Calculated properties

r²SCAN+rVV10//rev-vdW-DF2 run on surface reaction HCOOH* → HCOO* + H* over Ru(0001) at a Me-amd coverage of 3.1 per nm², 1.59 nm² cell, Me-amd: N,N'-dimethylacetamidinate (remark: the same calculation in rev-vdW-DF2 missed its lab check on clean surfaces' barriers; it binds differently on the clean surface; the clean surface's cell may differ in width; the top lies below the separated reactants or products) finished: coverage-induced shift of the transition-state energy from its clean-surface value, both relative to the gas phase = 0.01 eV